Calculations on GaAuPdSn (space group P3m1, No. 156) with GGA-PBEsol yield a ρ0λ averaged over transport directions of 9.692 10⁻¹⁶ Ω m², an ab-plane ρ × λ of 9.242 10⁻¹⁶ Ω m², a ρ0λ along c of 10.74 10⁻¹⁶ Ω m² and a νH of 0.433.
Calculations on PdAuSnSb (space group P3m1, No. 156) with GGA-PBEsol yield a ρ0λ averaged over transport directions of 11.51 10⁻¹⁶ Ω m², an ab-plane ρ × λ of 10.18 10⁻¹⁶ Ω m², a ρ0λ along c of 15.58 10⁻¹⁶ Ω m², a νH of 0.370, an isotropic aggregate VP of 3.711 km/s and an aggregate shear-wave velocity VS of 1.684 km/s.
Calculations on HfZrCSi (space group P4/mmm, No. 123) with GGA-PBEsol yield a ρ0λ averaged over transport directions of 30.80 10⁻¹⁶ Ω m², an ab-plane ρ × λ of 27.90 10⁻¹⁶ Ω m², a ρ0λ along c of 38.89 10⁻¹⁶ Ω m², a νH of 0.254, an isotropic aggregate VP of 5.910 km/s and an aggregate shear-wave velocity VS of 3.393 km/s.
With GGA-PBEsol, we obtain for TiTaSi2 (space group P4/mmm, No. 123) a ρ0λ averaged over transport directions of 11.51 10⁻¹⁶ Ω m², an ab-plane ρ × λ of 11.58 10⁻¹⁶ Ω m², a ρ0λ along c of 11.38 10⁻¹⁶ Ω m² and a νH of 0.348.